Calculated properties

Crystal	Space group	Theory	net magnetization [μB per atom]
Ni2 P4 Sr1	Fddd	r2SCAN	0.00
In6 Pd1 Pt2	P-3m1	r2SCAN	0.00
Ba1 Br6 Sc1 Tl1	Pc	r2SCAN+rVV10	0.00
Cu1 H6 Pd1 Sr2	Fm-3m	r2SCAN	0.00
Ge3 Si2 Y3	P-62m	r2SCAN	0.00
calcium metaniobate (CaNb<sub>2</sub>O<sub>6</sub>)	P-3	r2SCAN	0.00
In1 N1 Y3	Pm-3m	PBEsol	0.00
K2HgTiO4	Amm2	r2SCAN	0.00
Al1 Mg1 Sb1 Te1	R3m	r2SCAN+rVV10	0.00
wurtzite indium phosphide	P6<sub>3</sub>mc	HSE06+D3	0.00
LiTc2Pd2	R-3m	r2SCAN	0.00
B10 Mg3 Ti2	Cmmm	r2SCAN	0.00
Cl2 H4 I1 N1	P-42<sub>1</sub>m	r2SCAN+D4	0.00
Al1 La1 Li2	Fm-3m	r2SCAN	0.00
LiZn4GaO6	C222	r2SCAN	0.00
La2 Pb1 S4	I-42d	r2SCAN	0.00